At the r²SCAN level, BaCuMnO3 (No. 15) shows a magnetic moment of 0.00 μB/atom.
According to r²SCAN, PuMgNi4 (No. 216) has a magnetic moment of 0.67 μB/atom.
According to r²SCAN+U, MgNiO2 (No. 227) has a magnetic moment of 0.50 μB/atom.
According to HSE, CaAl2Si2-type BaCd2As2 has a magnetic moment of 0.00 μB/atom.
According to GGA-PBE, K2CaOsO6 (No. 225) has a magnetic moment of 0.00 μB/atom.
At the r²SCAN+rVV10 level, TlEuCl3 (No. 167) shows a magnetic moment of 1.40 μB/atom.
At the HSE level, LiFeF4 (No. 65) shows a magnetic moment of 0.00 μB/atom.
At the r²SCAN+rVV10 level, beta-NaFeO2-type LiGaSe2 shows a magnetic moment of 0.00 μB/atom.
According to r²SCAN, RbKO (No. 216) has a magnetic moment of 0.00 μB/atom.
According to r²SCAN, K2YCuSb2 (No. 115) has a magnetic moment of 0.00 μB/atom.
At the HSE level, KTl2ScF6 (No. 225) shows a magnetic moment of 0.00 μB/atom.
At the r²SCAN+U level, Li3NiO2F2 (No. 139) (remark: the magnetic order is undecided) shows a magnetic moment of 0.12 μB/atom.